Computed values

Q: What does WC give for a (11-20)-oriented GaAlO3 surface (space group R3c, no. 161) (9.8-Å-thick slab)?
A: The ionization potential is 7.13 eV.

Task: estimate the GGA-PBE result for a (110)-oriented ordered Zr0.5Ti0.5Cu surface (space group P4/mmm, no. 123) (8.9-Å-thick slab).
Answer: workfunction 3.81 eV

Q: What does PBE+U give for Zn replacing Al (Zn(Al)) in ordered Ga0.5Al0.5Sb (space group R3m, no. 160) (sublattice concentration 1/7)?
A: The theoretical largest spacing between adjacent energy levels near the Fermi level is 0.320 eV and the theoretical HOMO-LUMO energy gap ΔEHL is 0.000 eV.

Task: estimate the revTPSS result for Nb2TiZrB8 (space group Cmmm, no. 65).
Answer: N(E) within ~0.4 eV of EF 0.257 states/eV per atom

Task: estimate the PET-MAD-S 1.6 (machine-learned potential) result for a (001)-oriented Li4NF surface (space group I41/a, no. 88) (7.4-Å-thick slab).
Answer: surface energy σ 0.75 J/m2

Task: estimate the rev-vdW-DF2 result for a two-dimensional crystal of germanium carbide (GeC) (space group Imm2, no. 44) (1L) (remark: doubtful).
Answer: workfunction 5.22 eV

Q: What does HSE06 give for a neutral Te antisite on the Bi site (Te(Bi)) in a sheet of Bi2Sb2SeTe5 (cell size N_atoms = 20) (remark: doubtful)?
A: The net magnetic moment of the simulation cell (spin only) is 0.500 Bohr magnetons and the largest atomic spin magnetic moment is 0.145 Bohr magnetons.

Q: What does GGA-PBE give for the (010) surface of NbV (space group Cmmm) (4.6 Å film)?
A: The surface energy σ is 2.07 J/m2.